Simulation summary

compound	space group	system	theory	remark	result
the reaction BHF* → BF* + H* on Ir(100)	-	-	RPBE//rev-vdW-DF2	the saddle is mainly another motion than the bond's breaking	energy barrier for the surface reaction from the adsorbed initial state 0.00 eV
C_O with an additional H near the a-SiO₂/a-InGaZnO₄ interface, model 2	-	z = 1.9 Å into amorphous InGaZnO₄, with z = 0 at interface 1	HISS	one site in one model; one charge is only metastable; the glass itself may hold the carrier; its depth differs with its charge; the same calculation in HSE06 missed its lab check	thermodynamic charge-state transition energy (+1/0) measured from the valence band top of amorphous InGaZnO₄ 3.62 eV
SiO₂ on (001)-oriented Si with 1.5% compressive biaxial strain applied	-	Si vacancy (charge 0; 7.7 Å into the Si from the interface; nearest its centre are Si at 1.9 Å, Si at 2.0 Å and Si at 2.1 Å) in a stack	PBEsol on HSE06 geometries	atoms' shifts narrowly missed their lab check; one small model of the interface	defect-induced initial-state Si 2p core-level shift for one atom 1.9 Å from the defect center 0.65 eV; defect-induced initial-state Si 2p core-level shift for one atom 2.0 Å from the defect center 0.48 eV; mean initial-state Si 2p core-electron binding energy shift (ΔCEBE) induced by the defect on 2 atoms lying 2.1 Å from its centre 0.37 eV; mean initial-state Si 2p core-electron binding energy shift (ΔCEBE) induced by the defect on 2 atoms lying 3.5 Å from its centre 0.30 eV; defect-induced initial-state Si 2p core-level shift for one atom 3.6 Å from the defect center 0.27 eV; defect-induced initial-state Si 2p core-level shift for one atom 3.7 Å from the defect center 0.27 eV
alpha-Al₂O₃	R3̄c	zirconium-yttrium pair (Zr_Al–Y_Al), charge -1, spin 1, about C1 symmetry, nucleus: O with 2 Al at 1.73 to 1.81 Å, 1 Y at 2.10 Å and 1 Zr at 2.14 Å, 2.14 Å from the atom with the most spin	PBEsol on HSE06 geometries	-	¹⁷O isotropic hyperfine coupling constant 3.52 MHz; ¹⁷O anisotropic hfi parameter (A∥ − a)/2 1.36 MHz; ¹⁷O C_Q -2.43 MHz; atomic spin population (Voronoi partitioning) 0.086 electrons
clean aluminum (111) surface	-	ordered monolayer of the carboxylic acid C13H26O2 (R-COOH → RCOO* + ½ H2, R = dodecyl), grafting density 3.63 molecules/nm², 1 per simulation cell	r2SCAN+rVV10 on rev-vdW-DF2 geometries	not checked against measurements	work function of the unfunctionalized surface 4.17 eV
(Zn, La) co-substituted perovskite BaTiO₃ (1 Zn on Ti sites and 2 La on Ba sites per 8 formula units)	-	lowest-energy configuration found, relaxed at zero stress, space group Cm, pseudocubic axes a ≤ b ≤ c, single domain, clamped, 0 K	r2SCAN+rVV10 with PBEsol's Born charges and ε∞	this method missed its lab check; the cell is polar, so this may be a frozen ferroelectric's response	Tr(ε_static)/3 126; a-axis static dielectric constant 275; static ε_r along b 51.7; static relative permittivity along the c axis 51.7
cyclopentadienyl tris(dimethylamino)hafnium on the clean Ni(111) surface	-	not dissociated, surface concentration 1.20E14 cm-2	rev-vdW-DF2	the same calculation in r2SCAN+rVV10 missed its lab check; partly dissociated, with a bond stretched by over 18%	electronic adsorption energy ΔE_ads, exothermic negative -2.55 eV
gaseous RuO2(OH)	-	name: hydroxodioxoruthenium	G0W0@ωB97X-D3(BJ)//ωB97X-D3(BJ)	not checked against measurements	vertical ionization energy from occupied level 13 (counted from the HOMO, degenerate levels as one) 17.9 eV; vertical ionization energy from occupied level 14 (counted from the HOMO, degenerate levels as one) 29.1 eV; vertical ionization energy from occupied level 15 (counted from the HOMO, degenerate levels as one) 29.8 eV; vertical ionization energy from occupied level 16 (counted from the HOMO, degenerate levels as one) 31.1 eV